DFT-LDA predicts that the (100) surface of InGa2P3 (space group C2/m) (17.9 Å film) (remark: doubtful: it includes the strain energy of another functional's geometry) has a surface energy of 0.9 J/m².